GaBe₂KF₈ in C2/m; r2SCAN; energy separation between the two highest valence bands: 0.00 eV
Co₄Hf₃Si₄ in Immm; r2SCAN; average Bader charge of Hf: 1.64 e; average Bader charge of Co: -0.60 e; average Bader charge of Si: -0.63 e
Bi₂Pt₇PdP₂ in I4/mmm; r2SCAN; volume-normalized absorption cross section of a small nanosphere in water (400–700 nm): 15 μm²/μm³; volume-normalized absorption cross section of a small nanosphere in water (700–1350 nm): 3.5 μm²/μm³
V₃ScB₈ in P6/mmm; r2SCAN; mean atoms-in-molecules (AIM) basin volume for Sc: 9.2 Å³; mean atoms-in-molecules (AIM) basin volume for V: 8.0 Å³; mean atoms-in-molecules (AIM) basin volume for B: 8.2 Å³
VSrCsS₄ in P2₁/m; r²SCAN+rVV10; calculated lowest direct bandgap: 1.82 eV
Rh₇Sc₃As₄ in C2/m; r2SCAN; ρλ figure of merit along the worst transport axis: 38.8 ×10⁻¹⁶ Ω m²
Sn₂Cu₂ZrSc in P3m1; r2SCAN; Re ε_r at 633 nm wavelength: 4.8; imaginary part of the relative permittivity at 633 nm: 23
IrAg₂Ca₂O₆ in C2/m; r2SCAN; absolute value of the spin moment μ_S at the Ir site (SOC included): 1.02 μB
Al₈Co₂Yb in Pbam; r2SCAN; average Bader charge of Yb: 1.26 e; average Bader charge of Co: -4.58 e; average Bader charge of Al: 0.99 e
In₃CoMg₂ in P6₃/mmc; r2SCAN; electric field gradient V_zz at Mg: -0.37 ×10²¹ V/m²; (V_xx − V_yy)/V_zz at the Mg site: 0.56; magnitude of the Mg quadrupole coupling constant: 1.80 MHz; highest-frequency Mg NQR line: 0.511 MHz; electric field gradient V_zz at Co: -5.13 ×10²¹ V/m²; (V_xx − V_yy)/V_zz at the Co site: 0.22
Cu₂Sr₃Sb₄ in C2/m; r²SCAN+rVV10; electric field gradient V_zz at Cu: -4.33 ×10²¹ V/m²; (V_xx − V_yy)/V_zz at the Cu site: 0.70; magnitude of the Cu quadrupole coupling constant: 23.0 MHz; highest-frequency Cu NQR line: 12.4 MHz
TmOI in P4/nmm; r²SCAN+rVV10; average Bader charge of Tm: 2.12 e; average Bader charge of O: -1.41 e; average Bader charge of I: -0.71 e
HoHg2 in P6/mmm; r2SCAN; compression modulus: 76 GPa
IrBaNaH₆ in F4̄3m; r2SCAN; nearest-neighbour Ir–H distance: 1.67 Å; nearest-neighbour Ba–H distance: 2.77 Å; nearest-neighbour Na–H distance: 2.77 Å
UMg₂Na₂S₆ in C2/m; r2SCAN; effective mass of holes in the b direction: 0.60 m₀; hole effective mass at 12° from [101]: 1.9 m₀; hole effective mass at 16° from [101̄]: 7.5 m₀
UHgCl₅ in Imma; r²SCAN+rVV10; calculated energy band gap: 0.7 eV
Mo₂WS₆ in P6̄m2; r²SCAN+rVV10; calculated volume deformation potential of the minimum direct band gap: -1.13 eV; bulk modulus: 36.2 GPa
Ca₆N₂Te₃ in I4/mmm; r²SCAN+rVV10 shifted to the HSE06 gap; ordinary-ray index of refraction at a wavelength of 589 nm: 2.57; refractive index n_c at 589 nm: 2.80
GaTlBr₄ in P2₁/c; r²SCAN+rVV10; cell volume per atom: 33 Å³ per atom
Y₂BaS₄ in Pnma; r²SCAN+rVV10; compression modulus: 66 GPa
Hf₄GaS₈ in F4̄3m; r2SCAN; electric field gradient V_zz at Ga: 0.00 ×10²¹ V/m²; electric field gradient V_zz at Hf: 2.40 ×10²¹ V/m²; (V_xx − V_yy)/V_zz at the Hf site: 0.00; magnitude of the Hf quadrupole coupling constant: 196 MHz; highest-frequency Hf NQR line: 41.9 MHz
C₈H₈N₄S in P1̄; r²SCAN+rVV10; mean atoms-in-molecules (AIM) basin volume for C: 9.7 Å³; mean atoms-in-molecules (AIM) basin volume for H: 5.0 Å³; mean atoms-in-molecules (AIM) basin volume for N: 12.5 Å³; mean atoms-in-molecules (AIM) basin volume for S: 31.6 Å³
Hg₃PbF₈ in Pm3̄m; r2SCAN; distance to the convex hull: 1 meV per atom; cohesive energy per atom: 2.79 eV per atom; crystal density: 8.94 g cm⁻³; E_form (SOC): -1.805 eV per atom
C₈H₈HoNO₉ in P1̄; r²SCAN+rVV10; conduction-band effective mass: 17.00 m₀
V2SeS3 in Pm; r²SCAN+rVV10; compression modulus: 42 GPa
BiYTe₃ in R3m; r²SCAN+rVV10; number of 4d electrons per yttrium atom in filled states: 1.9; number of 6s electrons per bismuth atom in filled states: 2.0; occupied Bi 6s band center relative to the valence band maximum: -10.95 eV; number of 6p electrons per bismuth atom in filled states: 2.6; number of 5s electrons per tellurium atom in filled states: 1.8; occupied Te 5s band center relative to the valence band maximum: -10.53 eV
NbSc₂C₂ in R3̄m; r2SCAN; Re ε_r at 633 nm wavelength: 0.78; imaginary part of the relative permittivity at 633 nm: 11
Al₃GaCa₃ in C2/m; r2SCAN; ħω_p: 2.77 eV; root mean square (RMS) electron velocity on the Fermi surface: 3.77 ×10⁵ m/s; λ × ρ_0: 25.9 ×10⁻¹⁶ Ω m²; smallest principal plasma frequency: 2.18 eV; maximum Drude plasma frequency: 3.58 eV; best-axis ρλ: 16.5 ×10⁻¹⁶ Ω m²
ZnEuCl₄ in I4₁/a; r²SCAN+rVV10; number of 5d electrons per europium atom in filled states: 0.8; occupied Eu 5d band center relative to the valence band maximum: -5.65 eV; number of 4f electrons per europium atom in filled states: 7.0; occupied Eu 4f band center relative to the valence band maximum: -0.04 eV; number of 3d electrons per zinc atom in filled states: 9.9; occupied Zn 3d band center relative to the valence band maximum: -8.79 eV
ZnAuPdNb in P4mm; r2SCAN; perceptual lightness L*: 80; a* value: 0.00; CIELAB b*: 14; colour coordinate C* (CIELAB): 14
Hg₂K₆O in Fm3̄m; r2SCAN; reflectivity for light of wavelength 450 nm: 11 %; reflectivity for light of wavelength 550 nm: 55 %; reflectivity for light of wavelength 633 nm: 70 %; reflectivity for light of wavelength 650 nm: 72 %
Cu2NiF6 in C2/m; r²SCAN+U; number of 3d electrons per copper atom in filled states: 9.1; occupied Cu 3d band center relative to the valence band maximum: -3.24 eV; number of 3d electrons per nickel atom in filled states: 8.1; occupied Ni 3d band center relative to the valence band maximum: -2.17 eV; number of 2p electrons per fluorine atom in filled states: 5.7; occupied F 2p band center relative to the valence band maximum: -3.56 eV